DFT results

1. methylated amorphous SiO2 (a model of SiOCH), with 2.8 Si-CH3 and 1.4 OH per nm², carrying the product of O-H* + Ru(tmm)(CO)3 → O-Ru(CO)3(tmm·H)*, reaction Ru(CO)3(tmm·H)* + H2 → Ru(CO)2(tmm·H)(H2)* + CO, lateral cell area: 1.45 nm²: optB88-vdW//r2SCAN+rVV10 (remark: not checked against measurements; a lower path may exist; one patch of a glass that a learned potential made; the precursor's own reaction is doubtful; the slab may have a lower form) transition-state energy relative to the adsorbed state 1.56 eV, ΔETS (vs. separated reactants) 1.47 eV